First-principles data

Calculations on the reaction MoCp2* + H* → Mo(Cp)* + CpH* on Mo(321) with rev-vdW-DF2 (remark: this method missed its lab check; the saddle is only one stage's, and another may be higher; the barrier may be far too high, as the path may not begin at the reactant's lowest pose; DFT didn't follow the whole path; the saddle is mainly another motion than the bond's breaking) yield a barrier height from the separately adsorbed reactants of 1.39 eV.

Calculations on the surface step CH2C(O)CHC(CH)O* + O* → CH2C(O)CHC(C)O* + OH* on the (0001) face of ruthenium with rev-vdW-DF2 (remark: this method missed its lab check) yield a barrier height from the separately adsorbed reactants of 1.51 eV.